Calculated properties

Compound; Case; Method; Result
gaseous As(OMe)2⁺; singlet, cation of: dimethoxoarsenic; ωB97X-D3(BJ); "min. As-O distance (centre to ligand) 1.674 angstrom; longest centre–ligand distance r_max(As–O) 1.695 angstrom; O–As–O angle 101 deg"
gaseous AsO2I⁺; doublet, cation of: iododioxoarsenic; ωB97X-D3(BJ); "min. As-O distance (centre to ligand) 1.579 angstrom; longest centre–ligand distance r_max(As–O) 1.718 angstrom; internuclear separation R(As–I) 2.382 angstrom; min ∠I-As-O 104 deg; maximum bond angle θ(I-As-O) 134 deg; O–As–O angle 122 deg"
gaseous As(OEt)3; -; PBE0-D3(BJ); "shortest As-O bond in the coordination sphere of the central atom 1.757 angstrom; upper end of the range of central As to ligand O distances 1.790 angstrom; IAO atomic charge at the As centre 1.24 e; q_Bader(As), central atom 1.80 e"
gaseous As(OMe)3; name: trimethoxyarsine; ωB97X-D3(BJ); "min. As-O distance (centre to ligand) 1.755 angstrom; longest centre–ligand distance r_max(As–O) 1.787 angstrom; minimum O-As-O angle 94 deg; maximum O–As–O valence angle 101 deg"